fluorine substituting for oxygen in amorphous indium gallium zinc oxide (In:Ga:Zn = 5:1:3), mean over sites by DD-PBE0 (remark: a learned potential made the glass; not checked against measurements; the sites that gave a value needn't be typical; some of the neutral vacancies are shallow in r2SCAN, and may ionise in a larger cell) => Fermi level, counted upwards from the conduction band minimum, at which the ion takes two electrons and parts into a neutral O vacancy and a distant ion (charge +1) 0.60 eV
β-Si3N4(0001) with 6.0 NH2 and 6.0 NH per nm², band of the Si-N stretch of NH2 bonded to Ru and Si (mixed with the motion of the slab's own bonds; one mode per cell) at the reacting site after the step Ru(dmbd)(CO)3 → Ru(dmbd)(CO)2* + CO (dmbd = 2,3-dimethylbutadiene), 1.5 nm² cell by PBEsol (remark: not checked against measurements; the product may have lower forms) => IR intensity per cell with the field normal to the surface 34 km/mol
GaAlSb2 [P-4m2], Ba on Al's site, an ordered alloy by r2SCAN+rVV10 with HSE06 band edges (remark: spin-orbit coupling matters here, and is left out; this method missed its lab check) => E(0/−) - E_VBM 0.52 eV, E_CBM - E(0/−) 0.57 eV
CH3OH adsorbed on Ir(111) precovered with 3.1 acac per nm², 1.61 nm² cell, acac: acetylacetonate by rev-vdW-DF2 (remark: the layer has a lower arrangement that the search missed; the search may have missed a lower arrangement of the layer) => carbon–hydrogen bond length in the adsorbate 1.10 angstrom, carbon–oxygen bond length in the adsorbate 1.43 angstrom, oxygen–hydrogen bond length in the adsorbate 0.98 angstrom
hexagonal lanthanum oxide [P-3m1], Cu_La, charge -1, spin 1/2, about Cs symmetry, nucleus: La with 7 O at 2.33 to 2.95 Å, 4.01 Å from the atom with the most spin by PBEsol on HSE06 geometries => net unpaired spin inside the atomic Voronoi polyhedron 0.005 electrons
bare Pt(111), reaction TaCl5 → TaCl4* + Cl* (dissociative adsorption), 1.07 nm² cell by r2SCAN+rVV10 (remark: its electronic state is in doubt) => Bader charge on the reacting Pt atom in the transition state -0.29 e, Bader charge on the reacting Ta atom in the transition state 2.34 e, Bader charge on the reacting Cl atom in the transition state -0.41 e
a-In-Zn-O (cation ratio In:Zn = 5:1), O atom (bonded to 3 In and 1 Zn; 2.47 Å from the defect) at an O vacancy holding one H (charge +1; as H on metal; the missing O was bonded to 3 In; nearest metals In at 2.0 Å, In at 2.0 Å, In at 2.2 Å, Zn at 3.3 Å and In at 3.6 Å) by r²SCAN (remark: not checked against measurements; a learned potential made the glass; without the cell's charged background, about 0.2 eV higher per unit of positive charge; with the core hole its sign may differ) => initial-state O 1s binding energy relative to the average for oxygen in the defect-free film 0.67 eV, defect-induced initial-state shift in the O 1s binding energy of the same atom 0.46 eV
the gas-phase dissociative electron attachment e⁻ + La(NH2)(NMe2)2 → La(NMe2)2 + NH2⁻ by ωB97M-V//ωB97X-D3(BJ) (remark: not checked against measurements) => 0 K thermochemical limit for the reaction 3.39 eV
F-Si(100) surface (2×1, 1 F on each dimer atom), etch step (*O)(*Si)(*SiF)SiF + F2(g) → (*O)(*Si)SiF2 + *SiF2 (F2 breaking the Si-Si dimer bond; O inserted in one of its back bonds), 1.18 nm² cell by rev-vdW-DF2//r2SCAN+rVV10 (remark: not checked against measurements) => reaction energy from separated reactants to product -8.33 eV
(101)-oriented α-cristobalite SiO2 with a single-silanol surface concentration of 4.9 × 10¹⁴ cm⁻², N atom (in C4H12N2P; bonded to 2 C and P; one of 2 alike) of the adsorbed product of the step O-H* + P(NMe2)3 → O-P(NMe2)2* + HNMe2, coverage 0.61 per nm² by r2SCAN on r2SCAN+rVV10 geometries (remark: the product may have lower forms) => ground-state q_Bader(N) -1.55 e, atoms-in-molecules (AIM) charge on N with the core vacancy present and its charge counted -1.32 e, gain in QTAIM electron population of the adsorbate due to the core hole (exaggerates the charge transfer) 0.13, initial-state N 1s CLS range over like atoms (max − min) 0.20 eV
Ni3Si [Pm-3m], Au migration by the interstitial mechanism by optB86b-vdW on r2SCAN geometries (remark: not checked against measurements) => migration barrier in all three dimensions 1.51 eV, highest saddle-point energy along the Au diffusion path relative to bulk Au 5.85 eV
chlorine substituting for oxygen in amorphous indium gallium zinc oxide (In:Ga:Zn = 1:3:6), at an O site originally bonded to Ga at 1.82 Å, Ga at 1.83 Å, Zn at 1.98 Å by HSE06 (remark: a learned potential made the glass; not checked against measurements; one site in one model; includes a lasting rearrangement of the glass) => Fermi level, counted upwards from the conduction band minimum, at which the ion takes two electrons and parts into a neutral O vacancy and a distant ion (charge +1) -0.07 eV
amorphous oxide with a metal composition of In:Ga:Zn = 4:2:3, O atom (of those within 4 Å) whose 1s level changes most at an O vacancy (charge +2) by r2SCAN with half a core hole (remark: such values missed their lab check; a learned potential made the glass; some sites aren't minima in HSE06; some sites include a lasting rearrangement of the glass) => 24-site average of the O K-shell photoabsorption threshold Eth (0.25 Mb crossing, 1 eV smearing, calibrated to the experimental ZnO peak position) 531.67 eV, O K-edge XANES onset energy (minimum across 24 sites, 0.25 Mb cross-section criterion, 1 eV broadening, energy scale aligned with the measured ZnO peak) 530.54 eV, 24-site maximum of the O K-shell photoabsorption threshold Eth (0.25 Mb crossing, 1 eV smearing, calibrated to the experimental ZnO peak position) 533.24 eV, 1σ width of the distribution of O K-edge absorption onset energies over 24 sites 0.76 eV, 5-site average of the K-shell photoabsorption threshold Eth of O in a coordination environment of 2 In, 1 Ga and 1 Zn (0.25 Mb crossing, 1 eV smearing, calibrated to the experimental ZnO peak position) 531.70 eV, site-averaged O K-edge XANES onset energy (3 sites with 3 In nearest neighbors, 0.25 Mb cross-section criterion, 1 eV broadening, energy scale aligned with the measured ZnO peak) 531.11 eV
unsupported 8-cation-layer Hf0.5Zr0.5O2 (011) slab cleaved from the monoclinic P21/c phase, Hf and Zr in alternate planes, with 1 × (3 O replaced by 2 N) on each face per 38 Å² cell by r2SCAN+rVV10 (remark: not checked against measurements; the k-mesh can miss a band edge) => ionization energy of the surface with the higher vacuum level 5.29 eV, lower of the two faces' vacuum levels minus the valence band edge energy 5.25 eV, electron affinity χ on the side with the higher vacuum level 1.51 eV, EA (lower-vacuum-level face) 1.47 eV, calculated electronic band gap (counting any surface states) 3.78 eV
bare Rh(111), C atom (bonded to 3 H and C; one of 3 alike) of intact adsorbed dicobalt hexacarbonyl tert-butylacetylene, coverage 1.01 per nm² by RPBE ΔSCF on r2SCAN+rVV10 geometries (remark: not checked against measurements; partly dissociated, with a bond stretched by over 18%; at best metastable, as a reacted form is lower; a charge-transfer final state, so the main line may lie higher) => core-level C 1s binding-energy shift (relative to C bonded to 3 H and C in gaseous CCTBA, after adding the adsorbate-free surface's work function) -1.32 eV
elementary step WCl6(ads) + Si(ads) → WCl5(ads) + SiCl(ads) on Si-terminated tetragonal WSi2(112) at a precoverage of 14.5 Si nm⁻², 1.24 nm² cell by harmonic transition-state theory on r2SCAN+rVV10//rev-vdW-DF2 (remark: the same calculation in rev-vdW-DF2 missed its lab check on clean surfaces' barriers; the surface itself rearranges; the layer rearranges into a lower form than its reference; the search may have missed a lower arrangement of the layer) => log10 of the reverse reaction rate per site in s⁻¹ at unit coverages and 300 °C -9.9
initially bare monoclinic HfO2(-111), then modified (added HBr: 0.8 per nm²), recoil ejection of HfBr from the surface, kick along the outward normal to the group HfBr as a whole with ligands that it shared with its neighbours, which has 6 Hf-O and 2 Br-Hf bonds to the surface and whose Hf lies 2.03 Å below the highest atom, 1.31 nm² cell at 0 K by r2SCAN molecular dynamics (remark: not checked against measurements; it probably comes clear as an ion, and the cost of making it neutral is counted) => estimated asymptotic outward kinetic energy of HfBrO2 for an initial recoil energy of 22.89 eV 0.89 eV
4H-SiC [P63mc], Nb on Si's site, 4H polytype, charge -1, spin 1, on the quasi-cubic site of Si, about C3v symmetry, nucleus: Nb with 5 C at 2.08 to 2.78 Å, part of the defect and with the most spin by DD-PBE0 on HSE06 geometries (remark: not checked against measurements) => ⁹³Nb NQCC -24.9 MHz
TaB2 [P6/mmm], Cl trapped at a vacancy of B, Cl next to 1 B by r2SCAN+rVV10 on rescaled r2SCAN geometries (remark: not checked against measurements; the real crystal is probably full of vacancies, unlike this ideal one; the small cell strains the interstitial, raising its energy) => Eb of interstitial Cl to the vacancy (no ZPE, Eb > 0 for attraction) 2.45 eV, trapping energy of interstitial chlorine at the vacancy (positive if trapping is favourable, including r2SCAN zero-point energy) 2.48 eV
reaction MoO2(acac)2* → MoO2(CH3C(O)CHC(CH2)O)(acac)* + H* on Mo(321) precovered with 9.0 NH per nm², 1.67 nm² cell, acac: acetylacetonate by harmonic transition-state theory on RPBE//rev-vdW-DF2 (remark: the layer rearranges into a higher form than its reference, and a lower one may exist; the search may have missed a lower arrangement of the layer; may be too fast, as any rise to the separated fragments isn't counted) => log10 k_fwd (s⁻¹) at 200 °C 9.3, log10 k_fwd (s⁻¹) at 300 °C 10.0, log10 k_fwd (s⁻¹) at 400 °C 10.5, log10 of the reactive sticking coefficient at 300 °C, neglecting site blocking by the layer -5.7
BF3/GaN(10-10), clean surface, coverage 1.01 per nm², intact by r2SCAN+rVV10 (remark: partly dissociated, with a bond stretched by over 18%) => net atoms-in-molecules (Bader) charge on the adsorbate -0.09 e, adsorbate-induced shift of the vacuum level 0.85 eV
gaseous TiCp2Me2, name: bis(cyclopentadienyl)dimethyltitanium by G0W0@ωB97X-D3(BJ)//ωB97X-D3(BJ) (remark: not checked against measurements) => ionization energy of occupied level 13, counted from the highest, degenerate levels grouped 20.7 eV, ionization energy of occupied level 14, counted from the highest, degenerate levels grouped 22.6 eV, ionization energy of occupied level 15, counted from the highest, degenerate levels grouped 27.0 eV
transition state of the gas-phase oxidative addition WCp2 + Cl2 → WCp2Cl2, triplet path by ωB97X-D3(BJ) => r_Cl–Cl (bond being broken) 1.98 angstrom, MBO(Cl–Cl) for the bond being broken 1.09, interatomic distance of the shorter forming W-Cl bond 3.96 angstrom, W-Cl Mayer bond order of the shorter forming bond 0.02, W-Cl distance of the longer forming bond 5.18 angstrom, B_Mayer(W–Cl) for the longer forming bond 0.00
Ru substituting for Sc at the coincidence interface of Al3Sc(111) with two sheets of graphene, one solute atom per 0.87 nm², matched at 3:16 surface cells, rotated by 30°, graphene strained by 1.8% and 1.8% by r2SCAN+rVV10 (remark: not checked against measurements; an idealized interface, with no sites tried inside the graphene) => solute segregation energy to the energetically preferred site from a substitutional site in bulk Al3Sc (negative if bound) -1.18 eV
Al(N(CH3)2)2(Me-amd) adsorbed on Al-terminated Ni2Al3(10-11), Me-amd: N,N'-dimethylacetamidinate by optB88-vdW//rev-vdW-DF2 (remark: the same calculation in rev-vdW-DF2 missed its lab check) => adsorption energy (negative values indicate binding) -3.33 eV, formation energy (reference phases: Al(s), CH4(g), NH3(g), H2(g)) 2.97 eV
clean (001) face of TiSi2 in the C54 structure, Sn atom (bonded to 2 N, and to 2 Si of the surface) of intact adsorbed Sn(NMe2)4, coverage 0.64 per nm² by PBEsol ΔSCF on r2SCAN+rVV10 geometries (remark: not checked against measurements; the thin slab distorts; the surface is metastable, as it has a lower form; partly dissociated, with a bond stretched by over 18%; at best metastable, as a reacted form is lower) => core-level Sn 3d5/2 binding-energy shift (relative to Sn bonded to 4 N in gaseous Sn(NMe2)4, after adding the adsorbate-free surface's work function) -1.84 eV
ferroelectric Pca2_1 Hf0.5Zr0.5O2(111) film sandwiched between Ru(0001) electrodes under short-circuit conditions, 6 cation planes thick, ordered alloy, hcp Ru strained to fit the film, abrupt single-domain model, polarization counted from cubic fluorite, with Ge in place of all the outermost cations at its top interface, at the bottom electrode by PBEsol on r2SCAN+rVV10 geometries (remark: the same calculation in r2SCAN+rVV10 missed its lab check; includes any change in the interface's bonding) => electron barrier with polarization pointing away from the electrode minus that with it pointing toward the electrode -0.20 eV
product-side complex along the gas-phase abstraction path from In(CH3)3 + NH2 to In(CH2)(CH3)2 + NH3, doublet by ωB97X-D3(BJ) => S − ΣS(free reactants) at 298 K, 1 bar -131.7 J/(mol K), In–N bond length (additional bond between the reactants) 2.42 angstrom, bond order (Mayer) of the additional In···N bonding interaction between the reactants 0.24, net charge of the first reactant fragment from Hirshfeld population analysis -0.08 e, net spin population on the first reactant fragment 0.99
Ru(0001), with a quarter layer of O in hcp hollows (2×2), band of the symmetric Ru-C stretch of CH bonded to two C and Ru (one mode per cell) at the reacting site after the step RuCp2 → Ru(C5H5)* + C5H5*, 1.0 nm² cell by rev-vdW-DF2 (remark: not checked against measurements; another conformer than in r2SCAN+rVV10; the product may have lower forms) => IR intensity per cell with the field normal to the surface 1.9 km/mol
a single Mg adatom at a B step (with a triangular microfacet) of Au(111) by transition-state theory on PBEsol with r2SCAN+rVV10's prefactor (remark: the same calculation in r2SCAN+rVV10 missed its lab check on barriers) => per-path rate constant for adatom hopping on the terrace at 25 °C 6.2e+10 s⁻¹
AlH(CH3)2Cl* → AlH(CH3)2* + Cl*, Al/Cu-terminated θ-CuAl2(101) by harmonic transition-state theory on r2SCAN+rVV10//rev-vdW-DF2 (remark: the same calculation in rev-vdW-DF2 missed its lab check on barriers) => log10 of the reverse reaction rate per site in s⁻¹ at unit coverages and 300 °C 8.9
reaction Ru(acac)2(CO)2* → Ru(acac)(CO)2* + acac* on Al-terminated RuAl(100) precovered with 1.9 CH3CH(CH2)CH3 per nm², 1.61 nm² cell, acac: acetylacetonate by harmonic transition-state theory on r2SCAN+rVV10//rev-vdW-DF2 (remark: the same calculation in rev-vdW-DF2 missed its lab check on clean surfaces' barriers; may be too fast, as any rise to the separated fragments isn't counted) => log10 k_fwd (s⁻¹) at 200 °C 11.5, log10 k_fwd (s⁻¹) at 300 °C 12.0, log10 k_fwd (s⁻¹) at 400 °C 12.4